Simulation summary

tetragonal Al2BiSb [#122], Si dopant on an Al site, in the growth limit that most favours this defect | r²SCAN+rVV10 with HSE06 band edges (remark: further charges may be stable) | formation energy (charge +1, Fermi level at VBM): 0.60 eV | formation energy (charge 0, Fermi level at VBM): 1.78 eV | formation energy (charge -1, Fermi level at VBM): 2.86 eV | formation energy (charge -2, Fermi level at VBM): 4.55 eV
triclinic InSe3 [#1], Br dopant on a Se site, 1a position (0.56, 0.9, 0.86), optimal growth conditions for forming this defect | r²SCAN+rVV10 with HSE06 band edges | formation energy (charge +1, Fermi level at VBM): 0.49 eV | formation energy (charge 0, Fermi level at VBM): 1.59 eV | formation energy (charge -1, Fermi level at VBM): 2.37 eV
hexagonal BaGeTeO6 [#188], Te vacancy, in the growth limit that most favours this defect | r²SCAN with HSE06 band edges | formation energy (charge +1, Fermi level at VBM): 6.75 eV | formation energy (charge -1, Fermi level at VBM): 11.51 eV | formation energy (charge -2, Fermi level at VBM): 15.05 eV | formation energy (charge -3, Fermi level at VBM): 19.15 eV | formation energy (charge -4, Fermi level at VBM): 23.56 eV
matlockite-type bismuth oxychloride, Sn dopant on a Bi site, in the growth limit that most favours this defect | r²SCAN+rVV10 with HSE06 band edges | formation energy (charge +1, Fermi level at VBM): -0.91 eV | formation energy (charge 0, Fermi level at VBM): 1.10 eV | formation energy (charge -1, Fermi level at VBM): 3.13 eV